{"formula": "amorphous Al2O3 with 7.2 OH per nm², carrying the product of Mo(cht)(CO)3 → Mo(cht)(CO)2* + CO", "case": "reaction Mo(cht)(CO)2* + H2 → Mo(cht)(CO)(H2)* + CO, 1.11 nm² supercell, gas pressure 10 Pa", "xc": "transition-state theory on r2SCAN+rVV10", "remark": "not checked against measurements; one patch of a glass that a learned potential made; the ligand could probably leave far faster unaided; the slab has a lower form", "log10 of the frequency factor for reaction of the adsorbed molecule in s⁻¹ at 250 °C": 13.7, "log10 of the first-order rate constant for reaction of the adsorbed species, in s⁻¹, at 250 °C": -4.5}
{"formula": "peroxide center from intrinsic hole trapping (q = +2) in amorphous indium-gallium-zinc oxide with a metal atom ratio of 3:1:1", "xc": "DFT-HSE06", "remark": "a learned potential made the glass; not checked against measurements, and a related check on crystals missed", "SD of ε(+2/0) over sites at the valence band top [eV]": 0.16, "VBM-referenced (+2/0) transition level standard deviation over sites at the upper edge of the valence band [eV]": 0.11}
{"formula": "homogeneous gas reaction in which MoO2Cl2 and Al(CH3)3 swap ligands to yield MoO2(CH3)Cl and Al(CH3)2Cl", "xc": "r2SCAN-D4//ωB97X-D3(BJ)", "remark": "not checked against measurements", "enthalpy of reaction at 298 K [kJ/mol]": -48.0}
{"formula": "Si–H bond-breaking reaction of SiGeSn with HF in aqueous media (cluster model: Si(SiH3)(SnH3)(OH)–H)", "case": "3 extra explicit H2O, [etchant] = 1 M, associative pathway", "xc": "PBE0-D3(BJ)/SMD//B3LYP-D4", "remark": "this method missed its lab check", "maximum Gibbs energy rise from the reactants or any minimum to a later transition state at 25 °C [kJ/mol]": 60.5, "common logarithm of the transition-state theory (TST) rate per bond per second in 1 molar etchant at 25 °C": 2.2}
{"formula": "TiN(111) with a full monolayer of O at the next-layer N lattice sites and 1/3 ML H bonded to O", "case": "reaction O-H* + Ru(EtCp)2 → O-Ru(EtCp)* + EtCpH (Ru(EtCp)2 = bis(ethylcyclopentadienyl)ruthenium) at a full inhibitor layer of trimethoxy(propyl)silane (bound by Si(nPr)(OMe)3 + H* → SiC5H13O2* + CH4O; 1.8 per nm²), A = 1.62 nm² per cell", "xc": "r2SCAN+rVV10", "remark": "an unconfirmed saddle", "transition-state Bader charge of the reacting O atom [e]": -1.23, "transition-state Bader charge of the reacting H atom [e]": 0.06, "transition-state Bader charge of the reacting Ru atom [e]": 0.70, "transition-state Bader charge of the reacting C atom [e]": -0.07}
{"formula": "Ta_Li defect at the (11-20) 180° domain wall in R3c LiNbO3", "case": "Y-wall, charge state +4, defect site (0.25, 0.25, 0.25) in rhombohedral coordinates of the non-polar reference structure, 82 Å² wall area per defect", "xc": "PBEsol on r2SCAN+rVV10 geometries", "remark": "not checked against measurements; a well on the path isn't counted; uncorrected for its images' field, which can attract the wall", "activation energy of the single wall step that crosses the defect, taken in the easier direction [eV]": 1.227, "barrier to the wall stepping through the defect in the less favorable direction [eV]": 1.236, "overall migration barrier of the domain wall past the defect in the easier direction [eV]": 1.288, "maximum cumulative energy rise as the domain wall passes the defect, harder direction [eV]": 1.349}
{"formula": "unsupported 6-cation-layer HfO2 (001) slab cleaved from the tetragonal P42/nmc phase", "case": "Miller indices refer to a 3.6 × 3.6 × 5.2 Å cell, 1 O per 25 Å² cell on each surface replaced by 2 F each", "xc": "r2SCAN on r2SCAN+rVV10 geometries", "remark": "not checked against measurements", "ΔE_bulk of the parent phase relative to the m-phase (P21/c) [meV per cation]": 147.5}
{"formula": "C_O with added F near the a-Al2O3/a-InGaZnO4 interface", "case": "6.3 Å into the a-InGaZnO4 from interface 2", "xc": "HISS", "remark": "one site in one model; includes a wider rearrangement of the stack; an unsure charge correction; not checked against measurements", "energy gain on capture of a free F atom (positive if bound) without change of the charge state +4 [eV]": 5.50, "Eb(F) at EF = EV of a-InGaZnO4 (vs. free F atom, Eb > 0 means bound) [eV]": 5.50, "detachment energy of fluorine as a free atom when the Fermi level lies at midgap of amorphous InGaZnO4 [eV]": 5.50, "binding energy with respect to atomic F (positive = exothermic binding) at EF = EC of amorphous InGaZnO4 [eV]": 7.11}
{"formula": "the reaction cyclo[C(CH3)(NCH3)N(CH3)SiH]* → cyclo[C(CH3)(NCH3)N(CH3)Si]* + H* on Ir(111)", "xc": "harmonic transition-state theory on RPBE//rev-vdW-DF2", "remark": "a bond is so stretched that an adsorbate may be little more than its pieces", "lg(k_fwd/s⁻¹) at 200 °C": 9.1, "lg(k_fwd/s⁻¹) at 300 °C": 9.9, "lg(k_fwd/s⁻¹) at 400 °C": 10.4}
{"formula": "gaseous IF2⁻", "case": "singlet, anion of: iodine difluoride", "xc": "ωB97X-D3(BJ)", "ZPVE [eV]": 0.077}
{"formula": "reaction Rh(Me-amd)* + H* → Rh* + HMe-amd* on Si-terminated MnP-type RhSi(011) (axes b < a < c)", "case": "HMe-amd: N,N'-dimethylacetamidine, Me-amd: N,N'-dimethylacetamidinate", "xc": "rev-vdW-DF2", "remark": "this method missed its lab check; the saddle is only one stage's, and another may be higher; DFT didn't follow the whole path", "ETS − EIS, with the reactants adsorbed separately as the initial state [eV]": 0.82}
{"formula": "gas-phase protolysis Ir(acac)(cod) + HCl → Ir(cod)Cl + Hacac", "case": "Hacac: acetylacetone (enol), acac: acetylacetonate, cod: 1,5-cyclooctadiene", "xc": "r2SCAN-D4//ωB97X-D3(BJ)", "remark": "the same calculation in ωB97M-V missed its lab check on activation energies; the saddle lies below the separated products", "enthalpy of activation at 298 K (singlet pathway, from separated reactants) [kJ/mol]": 24.2}
{"formula": "the gas-phase dissociation 4-FC6H4NH2 → C6H5FN (SMILES [NH]c1ccc(F)cc1) + H", "case": "parent molecule: 4-fluoroaniline", "xc": "ωB97M-V//ωB97X-D3(BJ)", "remark": "not checked against measurements", "ΔE_diss(0 K) [eV]": 3.83}
{"formula": "clean Cu(111)", "case": "reaction CoCp2 → C10H9Co* + H* (by C-H scission; CoCp2 = bis(cyclopentadienyl)cobalt) at a full inhibitor layer of acetylacetone (enol) (bound by Hacac → C5H7O2* + ½ H2; 2.7 per nm²), less one molecule per cell,, 1.48 nm² supercell, gas pressure 10 Pa", "xc": "transition-state theory on optB88-vdW//r2SCAN+rVV10", "remark": "not checked against measurements; assumes that the H is carried off; the inhibitors move aside, over an unknown barrier; with estimated vibrations", "log10 of the net rate per site in s⁻¹ at 150 °C, for this reaction in the absence of competing ones": -2.8, "log10 of the net rate per site in s⁻¹ at 250 °C, for this reaction in the absence of competing ones": -1.5, "log10 of the net rate per site in s⁻¹ at 350 °C, for this reaction in the absence of competing ones": -1.4}
{"formula": "α-cristobalite SiO2(101) with 4.9 F per nm²", "case": "etch step (*O)SiF3 + FNO(g) → *ONO + SiF4(g) (FNO breaking the last Si-O back bond; once the site has reacted with 2 HF), 1.63 nm² cell", "xc": "r2SCAN+rVV10", "vibrational zero-point correction to ΔE‡ with respect to the pre-reaction adsorption complex [eV]": 0.01, "zero-point energy difference, transition state minus isolated reactants [eV]": 0.04, "ZPE(adsorbed reactant state) − ZPE(separated reactants) [eV]": 0.03, "ZPE(separated products) − ZPE(separated reactants) [eV]": 0.00}
{"formula": "clean C54-TiSi2(001)", "case": "C atom (bonded to H and 2 C; one of 5 alike) of intact adsorbed aniline, at a coverage of 0.64/nm²", "xc": "PBEsol ΔSCF on r2SCAN+rVV10 geometries", "remark": "not checked against measurements; the thin slab distorts; the surface is metastable, as it has a lower form; a bond of the surface opens", "ΔEB(C 1s) with Φ of the adsorbate-free surface added, referenced to the C site in gaseous PhNH2 bonded to H and 2 C at heavy-atom distances of 1.39 and 1.40 Å [eV]": -1.36}